Computed values

Q: What does PBEsol ΔSCF on r²SCAN+rVV10 geometries give for a surface Hf atom (bonded to 6 O, and to O of the adsorbate; 1.7 Å below the adsorbate-free surface's top heavy atom) beside the adsorbed product of the step O-H* + O-Hf(OtBu)3* → (O)2Hf(OtBu)2* + tBuOH (earlier: Hf(OtBu)4 binds at O-H and loses OtBu as tBuOH) on (-111)-oriented monoclinic HfO2 after surface hydroxylation (2.3 × 10¹⁴ terminal and 2.3 × 10¹⁴ bridging OH groups/cm²) (θ = 0.76 nm⁻²) (remark: its lab check passed, but had no case like this; its calibration, in a metal, may not carry over; the product may have lower forms; less sure for a transition metal in a compound)?
A: The Hf 4f7/2 BE (vs. E_vac of the adsorbate-free surface, one-point calibration to experiment) is 21.20 eV.

Task: estimate the transition-state theory with Eckart tunneling on ωB97M-V//ωB97X-D3(BJ) result for the gas-phase ligand exchange Ru(CH2CHCH2)2(cod) + SiH3N(CH3)2 → Ru(CH2CHCH2)(N(CH3)2)(cod) + SiH3CH2CHCH2 (cod: 1,5-cyclooctadiene) (remark: not checked against measurements; part of the path wasn't followed, so the barrier may be higher).
Answer: log10 rate constant (cm3 molecule-1 s-1, 100 °C, high-P limit) -42.3, log10 rate constant (cm3 molecule-1 s-1, 200 °C, high-P limit) -37.0, log10 rate constant (cm3 molecule-1 s-1, 300 °C, high-P limit) -33.4 and log10 rate constant (cm3 molecule-1 s-1, 400 °C, high-P limit) -30.9

Task: estimate the r²SCAN on HSE06 geometries result for Hf at a substitutional site in C [Fd-3m, no. 227] (charge +1, spin 1/2, about Cs symmetry, nucleus: C with 3 C at 1.46 to 1.53 Å and 1 Hf at 1.89 Å, with the most spin, mean of 2 alike).
Answer: local spin population from Voronoi analysis 0.229 electrons

Task: estimate the RPBE//r²SCAN+rVV10 result for the reaction Cu(NH3)* + NH3(g) → Cu(NH3)2* at a top Cu atom (originally bonded to 3 Br) on CuBr(110) (1.78 nm² surface cell) (remark: not checked against measurements; a state is an ion pair, not a neutral adsorbed molecule; the whole slab distorted, so it may not be the real surface).
Answer: reaction energy of ligand uptake -0.48 eV

Q: What does harmonic transition-state theory on rev-vdW-DF2 give for the reaction Rh(CH2CHCHCH2)(Cp)* → Rh(CH2CHCHCH)(Cp)* + H* on Rh(111) precovered with 7.6 CO per nm² (1.57 nm² cell) (remark: this method missed its lab check on clean surfaces' barriers; only an estimate, as no saddle converged; may be too fast, as any rise to the separated fragments isn't counted)?
A: The decadic logarithm of the reactive sticking coefficient at 300 °C in the absence of blocking by the layer is 0.0.

Task: estimate the hybrid DFT (HSE06) result for an Au atom occupying a La lattice site in hexagonal La2O3 [P-3m1, no. 164].
Answer: minimum Au–O interatomic distance in charge state 0 1.97 Å, gold displacement from the lattice site in the 0 charge state 1.09 Å, minimum Au–O interatomic distance in charge state -2 2.00 Å, gold displacement from the lattice site in the -2 charge state 1.08 Å, minimum Au–O interatomic distance in charge state -4 3.00 Å and gold displacement from the lattice site in the -4 charge state 1.03 Å

Task: estimate the PBE0-D3(BJ)/SMD//B3LYP-D4 with 12 explicit outer waters result for the deprotonation of [Cr(C2HO4)(H2O)4]²⁺ in water to give [Cr(C2O4)(H2O)4]⁺ and H⁺ (ligand, in any protonation state: oxalate) (remark: the same calculation in ωB97M-V/SMD missed its lab check; the method's mean absolute error on like measurements is 2.2 log units).
Answer: acidity constant pK_a at 25 °C -6.8

Q: What does r²SCAN with half a core hole give for an O atom (neighbours Ga at 1.82 Å (which has 4 O), Ga at 1.83 Å (4 O), In at 2.10 Å (5 O)) in low-density non-crystalline InGaZnO4 (mass density 5.53 g/cm³) (defect-free quenched configuration #8, spectral broadening 1 eV, measured ZnO peak used as the energy calibration standard) (remark: not checked against measurements; a learned potential made the glass)?
A: The O K-edge XANES peak height (absolute cross section, peak 1 of 2) is 0.63 Mb and the peak absorption cross section at the oxygen K edge (2nd peak out of 2) is 1.29 Mb.

Q: What does DFT-PBEsol give for a single Pt adatom at an A step (with a square microfacet) of Ti(0001) (remark: the same calculation in r2SCAN+rVV10 missed its lab check on barriers; the program warned about an electronic state)?
A: The step-edge crossing barrier for a downward hop, referenced to the adatom at the upper edge is 1.453 eV, the Ehrlich–Schwöbel barrier via hopping (saddle-point energy at the step minus that on the terrace) is 1.257 eV and the Ehrlich–Schwoebel barrier for exchange (step-descent saddle energy minus terrace saddle energy) is 0.244 eV.

Task: estimate the DFT (LDA) result for polar o-Hf0.5Zr0.5O2 co-doped on the cation sublattice with Al (12.5%) and Mo (6.25%) (no applied stress, random alloy modelled by one Hf13Zr13Al4Mo2O64 SQS, single-domain, axis convention: 1 the longest axis, 3 parallel to P on the fluorite-referenced branch) (remark: not checked against measurements; uncertain, as one strain is very soft).
Answer: piezoelectric charge constant d33 -5.3 pm/V, piezoelectric charge constant d31 -8.7 pm/V, piezoelectric charge constant d32 -5.3 pm/V, piezoelectric charge constant d15 -12.9 pm/V and piezoelectric charge constant d24 11.1 pm/V

Q: What does HSE06 on r²SCAN+rVV10 geometries give for zinc-blende-type GaN alloyed with Sr and Si at cation fractions of 4.17% and 4.17%, respectively (relaxed lattice parameters and positions (zero stress), one Ga44Sr2Si2N48 SQS, no configurational averaging) (remark: this method missed its lab check)?
A: The calculated energy gap (counting any defect levels) is 2.30 eV.

Task: estimate the PBEsol ΔSCF on r²SCAN+rVV10 geometries result for a Xe atom (no bond to the surface) of reacted XeF2 (split into Xe (with no bond to the surface) and 2 × F (on Al)) on uncovered (111) face of aluminum (θ = 0.91 nm⁻²) (remark: its lab check passed, but had no case like this; other products may be lower).
Answer: BE(Xe 3d5/2) relative to the Fermi edge with single-line experimental calibration 670.23 eV